Computed values

antipolar Pbca ZrO2 (001) slab in vacuum (6 cation layers), indexed on a 10.1 × 5.3 × 5.1 Å cell, with 2 × (O replaced by 2 F) on each face per 53 Å² cell | r²SCAN+rVV10 (remark: not checked against measurements) | average metal–oxygen bond distance for surface O bonded to 3 cations 2.11 Å | average Bader charge of surface O_3c -1.32 e | average metal–oxygen bond distance for surface O bonded to 4 cations 2.21 Å | average Bader charge of surface O_4c -1.35 e
unsupported (001) nanosheet comprising 6 cationic layers of orthorhombic Pca21-Hf0.5Zr0.5O2, polar axis c, Hf and Zr in alternate planes, with 1 HCl taken up on each face per 26 Å² cell, faces named by its polarization as cut | r²SCAN+rVV10 (remark: not checked against measurements; the film left that phase as it relaxed, and what it became depends on the search) | mean cation–O bond length for 3-coordinate O on the negatively polarized surface 2.06 Å | mean net atomic charge from Bader analysis for oxygen bonded to 3 cations on the face at the negative end of the polarisation -1.28 e